| compound | case | functional | remark | result |
|---|---|---|---|---|
| (101) face of alpha-cristobalite SiO2 with 2.4 O-bound trimethylsilyl groups and 2.4 OH groups per square nanometre | surface C atom (bonded to 3 H, and to O of the adsorbate; 1.2 Å below the adsorbate-free surface's top heavy atom) beside reacted H2O2 (split into CH4O (with CH3 from the slab, with no bond to the surface) and OH (on Si)), coverage 0.61 per nm² | r²SCAN on r²SCAN+rVV10 geometries | one of several forms of this termination; other products may be lower | Bader charge of C (ground state) 0.53 e; Bader charge of C (with the core hole, counting its charge) -0.60 e |
| Si(100)-(2×1):H,OH with one of each on every dimer and all OH along the same edge of the row | C atom (bonded to 3 H and C; one of 2 alike) of intact adsorbed AlMe2(OiPr), coverage 0.85 per nm² | r²SCAN on r²SCAN+rVV10 geometries | - | Bader charge of C (ground state) 0.06 e; Bader charge of C (with the core hole, counting its charge) -1.06 e; adsorbate's gain of Bader electrons with the core hole (which overstates the charge transfer) 0.07; range of the initial-state C 1s shifts over the like atoms (highest less lowest) 0.11 eV |
| Mo(110) with one threefold-site O atom per two top-layer Mo atoms (2×1 periodicity) | C atom (in C8H24N4Ta; bonded to 3 H and N; one of 8 alike) of reacted Ta(NMe2)5 (split into C8H24N4Ta (on Mo and O) and C2H6N (on Mo)), coverage 0.89 per nm² | r²SCAN on r²SCAN+rVV10 geometries | other products may be lower | Bader charge of C (ground state) 0.23 e; Bader charge of C (with the core hole, counting its charge) -0.84 e; adsorbate's gain of Bader electrons with the core hole (which overstates the charge transfer) 0.48; range of the initial-state C 1s shifts over the like atoms (highest less lowest) 0.50 eV |
| (2×2)-O_hcp/Ru(0001) at θ_O = 0.25 | C atom (bonded to 3 C, and to 2 Ru of the surface) of intact adsorbed benzaldehyde, coverage 0.99 per nm² | r²SCAN on r²SCAN+rVV10 geometries | a bond of the surface opens | Bader charge of C (ground state) -0.16 e; Bader charge of C (with the core hole, counting its charge) -1.17 e; adsorbate's gain of Bader electrons with the core hole (which overstates the charge transfer) 0.88 |
| bare RuAl(110) | C atom (in C6H15NSi; bonded to 3 H and C; one of 4 alike) of reacted SiH3(NiPr2) (split into C6H15NSi (on Al and Ru) and 2 × H (on Ru)), coverage 1.00 per nm² | r²SCAN on r²SCAN+rVV10 geometries | other products may be lower | Bader charge of C (ground state) 0.00 e; range of the initial-state C 1s shifts over the like atoms (highest less lowest) 0.44 eV |
| hydroxylated monoclinic HfO2(-111), with 2.3 terminal OH and 2.3 bridging OH per nm² | C atom (in C7H11HfN; bonded to 3 H and N; one of 2 alike) of the adsorbed product of the step O-H* + O-Hf(C5H5)(NMe2)2* → (O)2Hf(C5H5)(NMe2)* + HNMe2 (earlier: HfCp(NMe2)3 binds at O-H and loses NMe2 as HNMe2), coverage 0.76 per nm² | r²SCAN on r²SCAN+rVV10 geometries | the product may have lower forms | Bader charge of C (ground state) 0.30 e; Bader charge of C (with the core hole, counting its charge) -0.80 e; adsorbate's gain of Bader electrons with the core hole (which overstates the charge transfer) 0.16; range of the initial-state C 1s shifts over the like atoms (highest less lowest) 0.18 eV |